- AuInHfF6 (P2_1, No. 4): DFT (r2SCAN) net spin moment 0.00 μ_B/atom
- Cu7PtO6 (C2/m, No. 12): r²SCAN+U net spin moment 0.00 μ_B/atom
- LaTmMn2C2 (P-4m2, No. 115): DFT (r2SCAN) (remark: 4f moments left out) net spin moment 0.00 μ_B/atom
- CuSn2O3 (P2_1/c, No. 14): r²SCAN+rVV10 net spin moment 0.00 μ_B/atom
- Fe3N2S (Cc, No. 9): DFT (r2SCAN) net spin moment 0.00 μ_B/atom
- CdSnAs (P6_3mc, No. 186): r²SCAN+rVV10 net spin moment 0.00 μ_B/atom
- DyZr3N2 (I4/mmm, No. 139): DFT (r2SCAN) (remark: 4f moments left out) net spin moment 0.00 μ_B/atom
- RuTaO5 (Pbam, No. 55): DFT (r2SCAN) net spin moment 0.00 μ_B/atom
- ZnGeO2 (P1): DFT (r2SCAN) net spin moment 0.00 μ_B/atom
- Be2InSi2N5 (C2, No. 5): DFT (r2SCAN) net spin moment 0.00 μ_B/atom
- Ba2PI (R-3m, No. 166): DFT (r2SCAN) net spin moment 0.00 μ_B/atom
- SiAs2S5 (P2_12_12_1, No. 19): r²SCAN+rVV10 net spin moment 0.00 μ_B/atom